DFT results

| compound | symmetry | method | V/N [Å^3/atom] |
|---|---|---|---|
| TaCu | P4/mmm | PET-OMat-S (machine-learned potential) | 15.1 |